DFT results

Compound & Symmetry & Case & Method & Remark & ω$_{max}$(Γ) [cm⁻¹] \\
\hline
orthorhombic Cs$_{2}$AuSb & #63 & - & PBEsol+D3(BJ) & doubtful: it relaxed to a cell whose proportions differ from the given one's by over 8%; without LO-TO splitting & 199 \\
Sc2SSeTe & Pm, no. 6 & - & PET-OMat-S+D3(BJ) (machine-learned potential) & without LO-TO splitting & 332 \\
tetragonal LaPd$_{6}$Pb & #123 & - & MACE-MPA-0 (machine-learned potential) & without LO-TO splitting & 149 \\
tetragonal NdIrInGa$_{4}$ & #123 & - & SevenNet-l3i5 (machine-learned potential) & without LO-TO splitting & 203 \\
tetragonal Na$_{2}$MgBr$_{2}$Cl$_{2}$ & #139 & - & PET-MAD-S 1.6 (machine-learned potential) & without LO-TO splitting & 332 \\
trigonal NbCr$_{3}$Al$_{2}$C$_{2}$ & #156 & - & HSE & without LO-TO splitting & 710 \\
monoclinic Sr$_{2}$HgPBi & #11 & - & GGA-PBEsol & without LO-TO splitting & 318 \\
hexagonal Hf$_{2}$CrN & #194 & - & PET-OMat-S (machine-learned potential) & not the ground state; without LO-TO splitting & 475 \\
triclinic C$_{8}$H$_{12}$N$_{4}$ & #2 & pressure: 2 GPa & r²SCAN+D3(BJ) & without LO-TO splitting & 3193 \\
tetragonal Pt$_{5}$NiCu$_{4}$ & #123 & - & PET-OMat-S (machine-learned potential) & without LO-TO splitting & 234 \\
monoclinic C$_{12}$H$_{12}$S$_{4}$ & #14 & pressure: 1 GPa & r²SCAN+D3(BJ) & without LO-TO splitting & 3122 \\
hexagonal Rb$_{2}$NaP & #194 & - & r²SCAN & without LO-TO splitting & 180 \\
PtAu15 & P-6m2 & - & EAM (force field) & without LO-TO splitting & 126 \\
cubic Nb$_{4}$Ti$_{4}$Ru$_{4}$Al$_{3}$Ga & #215 & - & PET-OMat-S (machine-learned potential) & without LO-TO splitting & 327 \\
tetragonal MnAg$_{3}$ & #139 & - & GGA-PBEsol & not the ground state; without LO-TO splitting & 189 \\
hexagonal UPdZn & #189 & - & SevenNet-0 (machine-learned potential) & not the ground state; without LO-TO splitting & 223 \\
orthorhombic W$_{2}$Co$_{3}$PtNi$_{2}$ & #25 & - & GGA-PBEsol & without LO-TO splitting & 276 \\
Ni2AuZn & P4/mmm & - & r²SCAN & without LO-TO splitting & 242 \\
CuAlBr4 & I-4 & - & PET-MAD-S 1.6 (machine-learned potential) & without LO-TO splitting & 381 \\
tetragonal Zr$_{8}$Nb & #139 & - & MACE-MPA-0 (machine-learned potential) & without LO-TO splitting & 130 \\
monoclinic Cs$_{2}$Na$_{3}$Br$_{5}$ & #12 & - & PET-MAD-S 1.6+D3(BJ) (machine-learned potential) & without LO-TO splitting & 183 \\
tetragonal Ca$_{6}$SnSiO$_{2}$ & #123 & - & GGA-PBEsol & without LO-TO splitting & 366 \\
NaAgSe & Cmme & - & GGA-PBEsol & without LO-TO splitting & 246 \\
Ca2NiCu3Ga4 & P-4m2 & - & GGA-PBEsol & without LO-TO splitting & 233 \\